First-principles data

| crystal | space group | case | method | remark | result |
|---|---|---|---|---|---|
| cubic Y2O3 | - | (F_{O} + Hf_{Y}) complex, charge -1, spin 1/2, on the Y site with 6 O at a mean 2.28 Å, about C1 symmetry, nucleus: Hf with 5 O at 2.05 to 2.43 Å, part of the defect, 3.96 Å from the atom with the most spin | HSE06 | - | net spin within the atom's Voronoi cell 0.003 electrons; d-orbital spin population in the atom's PAW sphere 0.002 electrons |
| 4H-SiC | - | (Mg_{Si} + Si_{C}) complex, 4H polytype, charge -1, spin 1/2, on the quasi-cubic site of C and the quasi-cubic site of Si, about C3v symmetry, nucleus: Si with 3 Si at 2.17 Å and 1 Mg at 2.40 Å, part of the defect and with the most spin | PBEsol on HSE06 geometries | - | net spin within the atom's Voronoi cell 0.378 electrons |
| monoclinic ZrO2 | P21/c | Nb on Zr's site next to Si on Zr's site, charge -1, spin 1, about C1 symmetry, nucleus: Zr with 7 O at 2.07 to 2.26 Å, 3.45 Å from the atom with the most spin | DD-PBE0 on HSE06 geometries | - | net spin within the atom's Voronoi cell 0.007 electrons |
| HfZrO4 | Pc, #7 | (La_{Hf} + La_{Zr}) complex, polar orthorhombic phase, Hf and Zr in alternate (001) planes, charge -1, spin 1/2, about C1 symmetry, nucleus: Hf with 7 O at 2.11 to 2.15 Å, 2.14 Å from the atom with the most spin | DD-PBE0 on HSE06 geometries | this charge is never the stable one; the defect's images may have set the spin's place | net spin within the atom's Voronoi cell -0.007 electrons |
| diamond (C) | - | substitutional vanadium, charge 0, spin 1/2, about D2d symmetry, nucleus: V with 12 C at 1.81 to 2.58 Å, part of the defect and with the most spin | DD-PBE0 on HSE06 geometries | - | net spin within the atom's Voronoi cell 0.892 electrons |
| monoclinic HfO2 | P21/c | Lu on Hf's site next to W on Hf's site, charge 0, spin 1/2, about C1 symmetry, nucleus: W with 7 O at 1.92 to 2.22 Å, part of the defect and with the most spin | r2SCAN on HSE06 geometries | - | net spin within the atom's Voronoi cell 0.741 electrons |
| Ge | - | (Sb_{Ge} + Vac_{Ge}) complex, at the measured lattice, charge 0, spin 1/2, about Cs symmetry, nucleus: Ge with 3 Ge at 2.45 Å and 1 Sb at 2.66 Å, 6.06 Å from the atom with the most spin | HSE06 | - | net spin within the atom's Voronoi cell 0.032 electrons; PAW-sphere s spin population of the atom 0.004 electrons; l = 1 component of the spin population in the atom's PAW sphere 0.015 electrons |
| zinc-blende SiGe | F-43m, #216 | (Ga_{Si} + H_{i}) complex, an ordered alloy, charge -1, spin 1/2, about Cs symmetry, nucleus: Si with 1 H at 1.58 Å and 3 Ge at 2.37 Å, with the most spin | DD-PBE0 on HSE06 geometries | this charge is never the stable one; probably depends on the cell's size | net spin within the atom's Voronoi cell 0.119 electrons |